Formula & Symmetry & Case & Method & Remark & Result \\
\hline
NbGe₂ & P6₄22, no. 181 & W substituting for Nb (W_Nb), substituted fraction x = 1/9 & r2SCAN & - & lattice constant a 4.964 Å; lattice constant c 6.760 Å; mean distance from the doped site to its 10 nearest neighbours 2.774 Å; change in volume per atom -0.792 % \\
Ag₂Cu₂Al & P3m1, no. 156 & - & PET-MAD-S 1.6 (machine-learned potential) & - & shear modulus (Hill average) 42.15 GPa; Young's modulus (Hill average) 111.7 GPa; elastic constant C11 168.7 GPa; elastic constant C12 86.98 GPa; elastic constant C13 66.67 GPa; elastic constant C33 182.8 GPa \\
Ba₂BiI & R3̄m, no. 166 & La substituting for Ba (La_Ba), substituted fraction x = 1/14 & r²SCAN+SOC & doubtful & substitution energy 0.7 eV \\
Sr₂SnGe₂ & P4/mbm, no. 127 & neutral Ge-site vacancy (V_Ge), 30-atom supercell, elemental reference states & r²SCAN+SOC & doubtful: it includes the strain energy of another functional's geometry & formation energy 0.6 eV \\
CaTaGe(1 0 1) surface & P4/nmm, no. 129 & 7.2 Å slab & AM05 & - & density of states within about 0.2 eV of the Fermi level 0.684 states/eV per atom \\
La₈PtGe₅ & I4̄, no. 82 & neutral La-site vacancy (V_La) (9-fold site), 28-atom supercell, elemental reference states & AM05 & doubtful: it includes the strain energy of another functional's geometry & formation energy 3.0 eV \\
orthorhombic PbZrO₃ & - & Hf substituting for Zr (Hf_Zr), substituted fraction x = 1/8 & r²SCAN+rVV10 & doubtful: it includes the strain energy of another functional's geometry & substitution energy -0.2 eV \\
SrCuSF & P4/nmm, no. 129 & - & SG4 & doubtful: it includes the strain energy of another functional's geometry & formation energy -2.0 eV per atom \\
Sr₅Ge₂Si & I4/mcm, no. 140 & neutral Ge-site vacancy (V_Ge), 32-atom supercell, elemental reference states & HSE06 & doubtful: it includes the strain energy of another functional's geometry & formation energy 1.9 eV \\
TaPt₄ & I4/m, no. 87 & - & PBEsol & - & elastic constant C33 393.0 GPa; elastic constant C44 138.5 GPa; highest zone-centre vibration of the computed cell 157.3 cm⁻¹; Poisson's ratio (Hill average) 0.336; longitudinal speed of sound in a polycrystal 4.539 km/s; transverse speed of sound in a polycrystal 2.258 km/s \\
Ta₃WRu₂(1 0 1) surface & P4/mmm, no. 123 & 9.0 Å slab & GAM & - & computed band gap 0.0 eV \\
Ga₂Si₂O₇ & P2₁/c, no. 14 & - & r2SCAN & - & formation energy -2.6 eV per atom \\
ZrNiAuAl & - & slab model of the (101̄0) surface, thickness ≈ 11 Å, Pd substituted for the outermost Au & OFR2 & - & density of states within about 0.2 eV of the Fermi level 0.702 states/eV per atom \\
BaCuSn & P6₃/mmc, no. 194 & neutral Ba-site vacancy (V_Ba), 24-atom supercell, elemental reference states & optPBE-vdW & doubtful: it includes the strain energy of another functional's geometry & formation energy 3.3 eV \\
ZnPVO₅ & C2/c, no. 15 & neutral P-site vacancy (v_P), 32-atom supercell, elemental reference states & r²SCAN+D3(BJ) & - & formation energy 5.1 eV \\
Sr₂Ag(1 0 1) surface & I4/mcm, no. 140 & 10.5 Å slab & HSE06 & - & computed band gap 0.0 eV \\